Simulation summary

We ran DFT-PBE on the zinc-blende CdSe (110) surface in F-43m, No. 216 (slab thickness = 8.8 Å) and found that its ionization energy is 5.72 eV. When CdSe (wurtzite, P63mc) is measured, the ionisation energy is 6.62 eV ((110) face, photothreshold).

We ran RPBE on a two-dimensional crystal of YBi3O4Cl4 (remark: doubtful) and found that its ionization energy is 6.90 eV.

When the trigonal GaAlN2 (11-20) surface in P3m1, No. 156 (slab thickness = 7.9 Å) is calculated with HSE06@PBE, the ionization energy is 6.57 eV.

We ran PBE+D3(BJ) on a two-dimensional crystal of rhombohedral ScSbSeTe2 in R3m, No. 160 (2-layer stack) (remark: doubtful) and found that its ionization energy is 3.35 eV.

We ran DFT-PBEsol on the orthorhombic SnS (010) surface in Pnma, No. 62 (slab thickness = 8.1 Å) and found that its ionization energy is 5.13 eV. In experiments on SnS (Pnma), the ionisation energy is 4.71 eV (single crystal, 300 K, XPS).

When the vacancy-ordered double perovskite Cs2TeCl6 (111) surface (slab thickness = 6.2 Å) is calculated with DFT-HSE06, the ionization energy is 6.72 eV.

We ran DFT-PBEsol on the tetragonal LuNbO4 (110) surface in I4_1/amd, No. 141 (slab thickness = 7.6 Å) and found that its ionization energy is 7.42 eV.

When the (001) surface of GeO2 in I41/amd (11.4 Å film) is calculated with LAK, the ionization energy is 6.90 eV.

When a two-dimensional crystal of Bi3SbSe6 is calculated with PBE+D3(BJ) (remark: doubtful), the ionization energy is 5.73 eV.

We ran DFT-PBEsol on a (010) film of BaSnS2 (about 12 Å thick) and found that its ionization energy is 3.77 eV.

We ran DFT-PBEsol on the AlN (10-10) surface (slab thickness = 10.8 Å) and found that its ionization energy is 5.70 eV. Experimentally, AlN (P63mc) has an ionisation energy of 9.5 eV (air-exposed epitaxial film, unchanged after sputter and anneal, synchrotron ARUPS).

We ran DFT (LDA) on the rhombohedral MgSnN2 (11-20) surface in R3m, No. 160 (slab thickness = 5.1 Å) and found that its ionization energy is 5.19 eV.